Computed values

With DFT (r2SCAN), we obtain for hexagonal Sc4Fe3Co5 [P-6m2] a ρ_calc of 6.27 g/cm3, an energy above the convex hull of competing phases of 31 meV per atom, a cohesive energy of 4.72 eV atom⁻¹ and a total DOS at the Fermi energy of 0.75 per eV per atom.

Calculations on tetragonal Be4ThN4 [P42/mmc] with hybrid DFT (HSE06) yield a computed energy gap of 2.49 eV.